DFT results

| crystal | symmetry | system | theory | remark | result |
|---|---|---|---|---|---|
| Ga2NSb | P3m1 | - | LDA (VWN) | doubtful | electronic density of states at the Fermi level N(E_F) 0.384 states/eV per atom |
| rock-salt ScAs | Fm-3m | - | LDA | - | electronic density of states at the Fermi level N(E_F) 0.132 states/eV per atom; G_VRH 60.77 GPa; Hill-averaged Young's modulus 151.5 GPa; stiffness matrix element C11 232.3 GPa; stiffness matrix element C12 33.16 GPa; stiffness matrix element C44 43.16 GPa |
| CuMg4O5 | I4/m | - | PBE | - | electronic density of states at the Fermi level N(E_F) 0.477 states/eV per atom; maximum local spin moment 0.598 Bohr magnetons |
| NbHfPb2O6 | P4/mmm | -1% uniaxial strain parallel to [001] | PBEsol | doubtful | electronic density of states at the Fermi level N(E_F) 0.422 states/eV per atom |